DFT results

r²SCAN+rVV10 gives monoclinic SrGaBrCl2 (P21/m) an electron effective mass along [100] of 0.74 m_e and an electron effective mass me* along the b direction of 0.75 m_e.
r²SCAN+rVV10 predicts that K4Ta2S11 (P-1) has a B0 of 16 GPa.
r²SCAN+rVV10 gives trigonal BaSrNi3 (P3m1) a modulus of rigidity (G) of 14.0 GPa, an E of 37.2 GPa, a Poisson's ratio of 0.33, a ρ_calc of 5.15 g cm⁻³, a bulk modulus B of 32.5 GPa and an elastic anisotropy index Aᵁ of 18.
r²SCAN+rVV10 gives tetragonal La4PSe3 (I4/mmm) a small-sphere absorption in water over the 400–700 nm range of 15 μm²/μm³ and a small-sphere absorption in water over the 700–1350 nm range of 30 μm²/μm³.
r2SCAN meta-GGA predicts that monoclinic BaNi3As2 (C2/m) has an elastic stiffness constant C46 of 0.9 GPa.
r2SCAN meta-GGA gives tetragonal TiMn2Co5 (I4/mmm) an imaginary dielectric function ε2 (interband only) at 3 eV of 21 and an imaginary dielectric function ε2 (interband only) at 5 eV of 7.6.
r²SCAN+rVV10 predicts that Eu3AsSe2 (Immm) has a Eu 5d PDOS per atom integrated over occupied states of 1.5, a Eu 4f PDOS per atom integrated over occupied states of 6.7, a band center ε_4f − EF of occupied Eu states of -0.28 eV, an As 4s PDOS per atom integrated over occupied states of 1.4, a band center ε_4s − EF of occupied As states of -9.56 eV and an As 4p PDOS per atom integrated over occupied states of 3.8.
r²SCAN+rVV10 predicts that tetragonal RbTlIBr (P4/mmm) has a Rb-site Vzz of 0.43 ×10²¹ V/m², an EFG asymmetry parameter η at the Rb site of 0.00, a magnitude of CQ(Rb) of 1.39 MHz, a maximum rubidium nuclear quadrupole resonance (NQR) frequency of 0.697 MHz, a Tl-site Vzz of -9.40 ×10²¹ V/m² and an EFG asymmetry parameter η at the Tl site of 0.00.